Calculated properties

When the reaction SiCl(CH3)3* → SiCl(CH3)2* + CH3* on Co(0001) is calculated with harmonic transition-state theory on RPBE//rev-vdW-DF2 (remark: the path may rise further; only an estimate, as no saddle converged; further bonds break past the saddle; the reactant is unbound in this method, so this means little), the 200 °C forward rate constant, log10(k/s⁻¹) is -5.0, the 300 °C forward rate constant, log10(k/s⁻¹) is -2.1 and the 400 °C forward rate constant, log10(k/s⁻¹) is 0.0.
We ran PBEsol on (Mg, Ge)-codoped w-GaN with Mg on 12.5% and Ge on 12.5% of cation sites (unstressed, disorder represented by a single Ga₃₆Mg₆Ge₆N₄₈ quasirandom cell) (remark: the same calculation in r2SCAN+rVV10 missed its lab check) and found that its high-frequency dielectric constant perpendicular to the c axis is 5.84 and its extraordinary component of the high-frequency dielectric tensor, E ∥ c is 6.06.
When a free-standing (110) film of 8 cation layers cut from monoclinic (P21/c) HfO2 (with 3 HCl taken up on each face per 38 Å² cell) is calculated with one-shot HSE06 on r2SCAN+rVV10 orbitals and geometries (remark: this method missed its lab check; some molecules are loosely bound and turn easily; sensitive to the arrangement of H; the k-mesh can miss a band edge), the IE from the bulk valence band edge (higher-E_vac face) is 9.55 eV and the IP (bulk VBM, lower-vacuum-level side) is 9.51 eV.
We ran ωB97X-D3(BJ) on gaseous IrMeF (name: fluoro(methyl)iridium) (remark: a ground state's spin is unsure) and found that its Hirshfeld partial charge on iridium is 0.23 e, its Hirshfeld charge of the methyl ligand is 0.04 e, its Hirshfeld partial charge on fluorine is -0.27 e, its Hirshfeld ρs(Ir) is 0.99, its sum of Hirshfeld atomic spin populations over the methyl ligand is 0.00 and its Hirshfeld ρs(F) is 0.01.
We ran HSE06-D3(BJ) on r2SCAN+rVV10 geometries on an antiparallel bilayer of SnS2 on H-MoTe2 sliding from AbA BaC to AbA CbA stacking (stacking order: bottom → top, anions: uppercase, in-plane lattices: strained to match) (remark: not checked against measurements) and found that its change in electrostatic potential difference across the slab (vacuum above minus vacuum below) is 27.5 mV and its switchable 2D polarisation (half the magnitude of the change in vertical dipole per unit area) is 0.122 pC/m.
When a free-standing (112) film of 8 cation layers cut from tetragonal (P42/nmc) ZrO2 (indexed on a 3.6 × 3.6 × 5.2 Å cell, with 1 HF taken up on each face per 37 Å² cell) is calculated with r2SCAN on r2SCAN+rVV10 geometries (remark: not checked against measurements), the polymorph energy of the bulk from which the slab was cut, measured from the monoclinic (P21/c) bulk is 79.8 meV per cation.
We ran r2SCAN+rVV10 on MoO2Cl2 adsorbed on a full inhibitor layer of (dimethylamino)trimethylsilane (bound by SiMe3(NMe2) + H* → SiC3H9* + C2H7N; 3.4 per nm²), less one molecule per cell, on amorphous InGaZnO₄ surface with an OH density of 6.9 nm⁻² (1.16 nm² supercell) (remark: one patch of a glass that a learned potential made; the slab has a lower form) and found that its closest approach of the molecule's O to any surface H atom is 1.78 Å, its closest approach of the molecule's Mo to any surface O atom is 2.09 Å, its Δz of the precursor's Mo from the undisturbed layer's top heavy atom, positive above it is -1.6 Å and its adsorbate net charge from Bader analysis is -0.18 e.
We ran r2SCAN+rVV10 on m-HfO₂ (P21/c) with 12.5 cat.% Ce clustered on adjacent cation sites (variable-cell relaxation to zero stress, Hf₂₈Ce₄O₆₄ supercell) and found that its mean Born effective charge on Ce atoms is 5.47 e, its mean Born effective charge on Hf atoms is 5.21 e and its mean Born effective charge on O atoms is -2.62 e.
We ran transition-state theory on r2SCAN+rVV10 on the reaction [C2H3O2]* + Ru(EtCp)2 → EtCp* + [C2H3O2]Ru(EtCp)* (Ru(EtCp)2 = bis(ethylcyclopentadienyl)ruthenium) at a full inhibitor layer of acetic acid (bound by AcOH + OH* → C2H3O2* + H2O; 5.7 per nm²) on wurtzite-type CoO(0001) surface with a bridging OH coverage of 5.7 nm⁻² (model of the native oxide of Co) (10 Pa gas pressure, 1.40 nm² cell) (remark: not checked against measurements; from a constrained structure, not a true saddle; the final products' energy is unknown; with estimated vibrations) and found that its log10 of the net rate per site in s⁻¹ at 150 °C, for this reaction in the absence of competing ones is -46.7, its log10 of the net rate per site in s⁻¹ at 250 °C, for this reaction in the absence of competing ones is -38.0 and its log10 of the net rate per site in s⁻¹ at 350 °C, for this reaction in the absence of competing ones is -32.1.
When the Al₃Sc(111)/N-terminated TiN(111) coincidence interface with an interstitial H atom (solute coverage 1 atom per 0.87 nm², 1:4 coincidence cell, 0° rotation, TiN strained -3.4% and -3.4%) is calculated with r2SCAN (remark: this method missed its lab check; an idealized interface, with no sites tried inside the TiN; the conductor would break within itself first), the free-surface minus interface segregation energy per solute atom (Rice-Wang, negative = embrittling), with the solute on the TiN fracture surface is -1.36 eV and the ΔW_sep (solute on the TiN fracture surface) is -0.25 J/m^2.
When the exchange of a solute Hf atom with a neighboring Rh vacancy in rhodium (Fm3̄m, #225) (migration path of 2.69 Å, initial-to-final site vector (0, 0.5, 0.5) in crystal coordinates) is calculated with RPBE (remark: not checked against measurements), the activation barrier for the jump is 0.95 eV.
When IrO₃ adsorbed on the Ir(211) surface is calculated with rev-vdW-DF2 (remark: this method missed its lab check), the energy of adsorption (negative = exothermic) is -4.52 eV and the E_form (ref. Ir(s), H₂O(g), H₂(g)) is 2.09 eV.
When an O atom (bonded to 1 Ga and 3 Zn; 2.61 Å from the defect) at an O vacancy holding one H (charge -1; as H on metal; the missing O was bonded to 2 Ga and 1 Zn; nearest metals Zn at 1.6 Å, Ga at 1.8 Å, Zn at 3.0 Å, Ga at 3.2 Å and Zn at 3.3 Å) in Ga-Zn-O in the amorphous phase (Ga:Zn at. ratio 1:2) is calculated with r2SCAN (remark: such values missed their lab check; a learned potential made the glass; metals trap two of the electrons, and in HSE06 such forms are almost never as stable as charge +1), the ¹⁷O QCC (C_Q) is 1.33 MHz and the asymmetry parameter of the nuclear quadrupole interaction is 0.56.
We ran ωB97M-V//ωB97X-D3(BJ) on the gas-phase dissociation InMe3(NMe3) → InMe3 + NMe3 (remark: not checked against measurements) and found that its BDE(0 K) is 0.84 eV.
We ran ωB97M-V/SMD//B3LYP-D4 on the combined attack of H₃PO₄ and H₃O⁺ on a Si(OSiH₃)F₂-OSiH₃ cluster representing SiO₂ with Si–O bond rupture in aqueous medium (explicit solvation by 3 extra waters, 1 molar etchant in preassociated form, associative channel) (remark: this method missed its lab check; the change with temperature is unreliable) and found that its Gibbs free energy barrier at 80 °C (largest rise from the reactants or any preceding minimum) is 73.1 kJ/mol, its common logarithm of the transition-state theory (TST) rate per bond per second with 1 molar pre-associated etchant at 80 °C is 2.1, its Gibbs free energy barrier at 160 °C (largest rise from the reactants or any preceding minimum) is 89.3 kJ/mol and its common logarithm of the transition-state theory (TST) rate per bond per second with 1 molar pre-associated etchant at 160 °C is 2.2.
We ran transition-state theory on ωB97M-V//r2SCAN+rVV10 on the reaction O-H* + Ru(tmm)(CO)3 → O-Ru(CO)3(tmm·H)* (Ru(tmm)(CO)3 = tricarbonyl(trimethylenemethane)ruthenium) at a full inhibitor layer of trimethoxy(phenyl)silane (bound by SiPh(OMe)3 + H* → SiC8H11O2* + CH4O; 2.1 per nm²), less one molecule per cell, on amorphous SiO2 with 4.1 OH per nm² (1.45 nm² cell, gas at 10 Pa) (remark: not checked against measurements; from a constrained structure, not a true saddle; one patch of a glass that a learned potential made; the product can fall back, so it assumes a further step that takes 1 s; the reference layer relaxed to a lower form; the slab has a lower form; with estimated vibrations) and found that its log10 of the net rate per site in s⁻¹ at 150 °C, for this reaction in the absence of competing ones is -12.2, its log10 of the net rate per site in s⁻¹ at 250 °C, for this reaction in the absence of competing ones is -10.2 and its log10 of the net rate per site in s⁻¹ at 350 °C, for this reaction in the absence of competing ones is -9.2.
We ran LAK on r2SCAN geometries on an In atom (bonded to 6 O at 2.11 to 2.45 Å) in amorphous In-Ga-Zn oxide (In:Ga:Zn = 2:2:1) (defect-free, quenched sample 4) (remark: such values missed their lab check, which had only other elements; a learned potential made the glass; the sign means little, as η is near 1) and found that its quadrupole coupling constant C_Q of ¹¹⁵In is -148 MHz.
When the step in which adsorbed Ru(CH₂CHCH₂)₂ and adsorbed O react to give adsorbed Ru(CH₂CHCH₂)(CH₂CCH₂) and adsorbed OH on Ru(0001) is calculated with r2SCAN+rVV10//rev-vdW-DF2 (remark: this method puts whole depositions too far uphill), the ΔE of reaction with adsorbates at infinite separation is 0.36 eV.
When dissociative electron attachment to gas-phase CHI yielding I⁻ and CH is calculated with ωB97M-V//ωB97X-D3(BJ) (remark: not checked against measurements; a ground state's spin is unsure), the 0 K thermochemical threshold energy is -0.31 eV.
We ran r2SCAN ΔSCF on r2SCAN+rVV10 geometries on a C atom (bonded to H, 2 C and Hf; C-C 1.42 to 1.47 Å, C-Hf 2.47 Å) of intact adsorbed HfCp2Me2 on bare Mo(110) slab (adsorbate coverage of 0.89 per nm²) (remark: its lab check passed, but had no case like this; partly dissociated, with a bond stretched by over 18%; at best metastable, as a reacted form is lower) and found that its C 1s core-level binding energy relative to EF (calibrated against one experimental peak) is 284.09 eV.
When the reaction O-[C6H15Si]* + MoO2Cl2 → O-MoOCl2(O[C6H15Si])* at a full inhibitor layer of butyl(dimethylamino)dimethylsilane (bound by SiMe2(nBu)(NMe2) + H* → SiC6H15* + C2H7N; 2.7 per nm²) on amorphous Al₂O₃ surface with an OH density of 7.2 nm⁻² (1.11 nm² supercell) is calculated with ωB97M-V//r2SCAN+rVV10 (remark: not checked against measurements; a higher saddle may lie on the way; an unconfirmed saddle; one patch of a glass that a learned potential made; the slab has a lower form), the apparent activation energy relative to the separated reactants is 0.70 eV and the reaction barrier from the adsorbed state is 1.20 eV.
We ran r2SCAN-D4//rev-vdW-DF2 on the solid-to-gas transition of Rh₄F₂₀ (2 formula units per primitive cell of the P21/c molecular crystal) (remark: the same calculation in rev-vdW-DF2 missed its lab check on differences between like compounds; a free molecule has an imaginary mode; a free molecule's electronic state is unsure) and found that its static energy of sublimation ΔE_sub, phonons and molecular vibrations excluded is 130.0 kJ/mol, its sublimation enthalpy ΔH_sub at 298 K is 125.5 kJ/mol and its D4 dispersion contribution to the static sublimation energy is 71.7 kJ/mol.
We ran a collision-limit estimate on ωB97M-V//PBE0-D3(BJ) on the gas-phase reaction SMe → S + Me (remark: not checked against measurements) and found that its common logarithm of an upper bound on the high-pressure-limit rate constant in s⁻¹ at 200 °C is -18.3, its common logarithm of an upper bound on the high-pressure-limit rate constant in s⁻¹ at 300 °C is -12.2 and its common logarithm of an upper bound on the high-pressure-limit rate constant in s⁻¹ at 400 °C is -8.0.
When (Zn, Zr)-codoped w-AlN with Zn on 12.5% and Zr on 12.5% of cation sites (unstressed, disorder represented by a single Al₃₆Zn₆Zr₆N₄₈ quasirandom cell) is calculated with r2SCAN+rVV10, the static k value perpendicular to the c-axis at fixed strain is 9.45 and the static relative permittivity εr along c at constant strain is 13.84.